DFT results

HSE gives the (100) face of tetragonal Pd₇InGe₂ (palladium indium germanide) (I4/mmm, #139) (8.0 Å film) a calculated band gap E_g of 0.00 eV. HSE gives the (010) monoclinic AgIn₂Te₃I surface (Cm, #8) (11.1 Å film) a calculated band gap E_g of 1.27 eV. HISS+SOC predicts that tetragonal intermetallic Ta₅Pd (P4/mmm, #123) has a calculated band gap E_g of 0.00 eV. HSE06+D3(BJ) predicts that a sheet of Mo2VSe5Te (Cm) (2 layers) (remark: doubtful) has a calculated band gap E_g of 0.33 eV.